Computed values

aqueous conversion of [RuF(OH)3(H2O)2] (octahedral, triplet) to [RuF(OH)3(H2O)] (trigonal bipyramidal, singlet), H₂O(l) used to balance the equation by LC-ωPBE-D3(BJ)/SMD//B3LYP-D4 with no outer waters (remark: not checked against measurements) → standard Gibbs energy change at 25 °C 12.6 kJ/mol
4H-SiC (space group P6₃mc, no. 186), H interstitial defect complexed with an As-for-Si substitution, 4H polytype, charge 0, on the Si site with 4 C at 1.88 to 1.89 Å, atom: C with 3 Si at 1.88 to 1.91 Å and 1 As at 1.93 Å, 1.9 Å from the defect by PBEsol ΔSCF on r2SCAN geometries (remark: such values missed their lab check) → core-level C 1s binding-energy shift (relative to the same site in the perfect crystal) 0.50 eV, core-level C 1s binding-energy shift (relative to the mean over C's sites in the perfect crystal) 0.47 eV
the gas-phase ion-pair formation e⁻ + CrOCl3 → CrOCl2⁺ + Cl⁻ + e⁻ by B2GP-PLYP-D3(BJ)//ωB97X-D3(BJ) (remark: not checked against measurements; spin-contaminated) → thermochemical threshold energy at 0 K 9.15 eV
a-TiO₂ (4.1 OH/nm²), HfCl4 adsorbed on a full inhibitor layer of butylphosphonic acid (bound by BuPO3H2 + OH* → PC4H10O3* + H2O; 3.4 per nm²), 1.46 nm² periodic slab model by transition-state theory on rev-vdW-DF2//r2SCAN+rVV10 (remark: not checked against measurements; one patch of a glass that a learned potential made; with estimated vibrations) → Arrhenius activation energy of molecular desorption (250 °C) 1.35 eV, log10 of the rate constant of molecular desorption in s⁻¹ (150 °C) 1.3, log10 of the rate constant of molecular desorption in s⁻¹ (250 °C) 4.4, log10 of the rate constant of molecular desorption in s⁻¹ (350 °C) 6.5
monoclinic ZrO₂, space group P21/c, with Al on 9.38% and V on 9.38% of cation sites, fully relaxed Zr₂₆Al₃V₃O₆₄ supercell, one special quasi-random structure by PBEsol (remark: not checked against measurements) → calculated band gap (counting any defect levels) 2.1 eV
baddeleyite-type HfO₂, Re-for-Hf substitution by r2SCAN (remark: the spin is unsure) → local moment on the Re atom (charge +2, in its PAW sphere) 0.82 μB, local moment on the Re atom (charge +1, in its PAW sphere) 1.62 μB, local moment on the Re atom (charge 0, in its PAW sphere) 2.50 μB, local moment on the Re atom (charge -1, in its PAW sphere) 1.74 μB
surface reaction AlH(CH₃)Cl_ads → AlHCl_ads + CH₃_ads at the Al/Ir-terminated (110) surface of IrAl by optB88-vdW//rev-vdW-DF2 (remark: this method puts whole depositions too far uphill; a bond is so stretched that an adsorbate may be little more than its pieces) → reaction energy (each species adsorbed separately) 0.16 eV
polar orthorhombic (Pca2_1) ZrO₂, Sn on 6.25% of cation sites, uncompensated O vacancies on 3.12% of O sites, no applied stress, one quasirandom Zr₃₀Sn₂O₆₂ supercell, single-domain homogeneous reversal, Pbcm-mediated, O crossing from one side of the cation planes to the other by HSE06 on r2SCAN+rVV10 geometries → calculated band gap (at the transition state) 3.6 eV
Mo (space group Im-3m, no. 229), Cl interstitial defect by PBEsol (remark: not checked against measurements; may not be converged with the cell's size) → formation energy relative to that of Cl's most stable site 3.02 eV
gaseous Al(N(CH3)2)2Cl, 10 Pa diluted in 100 Pa N₂ by unimolecular rate theory on PBE0-D3(BJ) (remark: the same calculation in ωB97M-V missed its lab check on main-group rates) → log10 of the total one-step unimolecular decomposition rate in s⁻¹ (100 °C) -10.4, log10 of the total one-step unimolecular decomposition rate in s⁻¹ (200 °C) -5.4, log10 of the total one-step unimolecular decomposition rate in s⁻¹ (300 °C) -2.1, log10 of the total one-step unimolecular decomposition rate in s⁻¹ (400 °C) 0.3, temperature at which the total one-step unimolecular decomposition rate reaches 0.01 s⁻¹ 305 °C
SnS₂ on HfS₂ (antiparallel heterobilayer, AbC AcB → AbC BaC sliding), stacking written from the bottom layer up, anion sites capitalized, lattice mismatch fully accommodated by strain by optB86b-vdW (remark: not checked against measurements) → lattice constant 3.640 Å, change in the electrostatic potential step (vacuum above minus below) -65.0 mV, switchable 2D polarization (half the magnitude of the change in the vertical dipole per area) 0.288 pC/m
CH₃C(C)CH₃ on Al/Ni-terminated NiAl(110) by optB88-vdW//rev-vdW-DF2 (remark: the same calculation in rev-vdW-DF2 missed its lab check) → formation energy (against CH4(g) and H2(g)) 3.57 eV
CuAu-type In₀.₅Ga₀.₅As, Si-for-In substitution, In and Ga in alternate (001) planes (the real alloy is mostly random), charge +1, atom: As with 1 Si at 2.41 Å, 2 Ga at 2.55 Å and 1 In at 2.67 Å, 2.4 Å from the defect by r2SCAN → Bader charge of As (ground state) -0.74 e, change in the Bader charge of As (from the perfect crystal) -0.05 e
the gas-phase dissociation NiCp(OH) → NiCp + OH by ωB97M-V//ωB97X-D3(BJ) (remark: not checked against measurements) → bond dissociation energy at 0 K 3.94 eV
zinc-blende GaAs (space group F-43m), Br on As's site, charge +2 by r2SCAN → distance from Br to Ga (the 4 nearest Ga) 2.79 Å, stretching force constant between Br and Ga (the 4 nearest Ga) 0.1 eV/Å²
an O vacancy in amorphous In-Ga-Zn oxide (In:Ga:Zn = 2:1:1), 171-atom sample no. 7, Fermi level at the conduction band minimum, against ½O2 by r2SCAN (remark: a learned potential made the glass; not checked against measurements) → formation energy at the most stable site (charge +2) 1.54 eV, formation energy at the most stable site (charge 0) 2.39 eV
Re₃B (space group Cmcm, no. 63), r2SCAN-relaxed structure, a < c < b by r2SCAN + Boltzmann transport with a constant mean free path (remark: this method missed its lab check; so anisotropic that a polycrystal's value can lie far from the mean) → apparent carrier density from the size of the mean Hall coefficient at 295 K 4.94 ×10²² cm⁻³, Hall mobility at 295 K per nm of mean free path 1.35 cm²/(V s)
the gas-phase reaction SnH3(NEtMe) → SnH4 + MeN=CHMe by transition-state theory on ωB97M-V//PBE0-D3(BJ) (remark: not checked against measurements) → log10 of the high-pressure rate constant in s⁻¹ (200 °C) -14.9, log10 of the high-pressure rate constant in s⁻¹ (300 °C) -10.0, log10 of the high-pressure rate constant in s⁻¹ (400 °C) -6.5
rock-salt ZrN, Cl-for-N substitution by PBEsol (remark: not checked against measurements) → relaxation volume 10.7 Å³, slope of the formation energy with tensile biaxial strain in the (001) plane -290 meV/%, slope of the formation energy with tensile strain under uniaxial stress along [100] -122 meV/%
reaction Ta(CH3O)5(g) + 3 Al(CH3)3(g) → Al3Ta(s) + 3/2 CH3OH(g) + 7/2 CO(g) + 9 CH4(g) by ωB97M(2) with measured sublimation enthalpies and rev-vdW-DF2's formation energy of the solid (remark: the same calculation in ωB97M-V missed its lab check) → reaction enthalpy at 298 K 1.06 eV
CH₃Cl on Si-terminated RhSi(011) in the MnP structure, indexed with b < a < c by detailed balance with unit sticking on optB88-vdW//rev-vdW-DF2 (remark: the same calculation in rev-vdW-DF2 missed its lab check on binding energies) → log10 of the desorption rate constant in s⁻¹ (200 °C) 10.2, log10 of the desorption rate constant in s⁻¹ (300 °C) 10.9, log10 of the desorption rate constant in s⁻¹ (400 °C) 11.3
(0001)-oriented β-Si₃N₄ with 6.0 NH₂ and 6.0 NH surface species per nm², band of the rock of CH3 bonded to N (mixed with the rock of CH3 bonded to C; the lower in wavenumber of 2 such; 5 modes per cell) at the reacting site after the step N-H* + Hf(NEtMe)4 → N-Hf(NEtMe)3* + HNEtMe, slab model with a cell area of 1.5 nm² by r2SCAN+rVV10 (remark: such values missed their lab check in r2SCAN+rVV10; the product may have lower forms) → harmonic wavenumber of the band's lowest mode 1095 cm-1, harmonic wavenumber of the band's highest mode 1130 cm-1
aqueous cleavage of the Si-O bond of Si(OH)-O at a corner of the cube Si8O12, whose other corners bear H (a cluster model of SiO2) by HF2⁻, 3 additional explicit water molecules, 1 M etchant, associative mechanism by ωB97M-V/SMD//B3LYP-D4 (remark: this method missed its lab check) → gas-phase electronic part of the Gibbs energy barrier at 25 °C -93.7 kJ/mol, continuum solvation part of the Gibbs energy barrier at 25 °C 76.8 kJ/mol, zero-point part of the Gibbs energy barrier at 25 °C 9.4 kJ/mol, thermal enthalpy part of the Gibbs energy barrier at 25 °C -0.9 kJ/mol, entropic (-TΔS) part of the Gibbs energy barrier at 25 °C 59.7 kJ/mol
Al at the (10-13)[1-210] symmetric tilt grain boundary in hcp Ru, Ru-site substitution, solute areal density 4.5 nm⁻² by PBEsol + Landauer transport (remark: the same calculation in r2SCAN missed its lab check on pure metals' clean boundaries; may not be converged) → specific resistance added to the clean boundary's 0.325 fΩ m², specific resistance 0.645 fΩ m², mean electron reflection probability 53.0 %, Landauer conductance per area 0.8227 ×10¹⁵ S/m²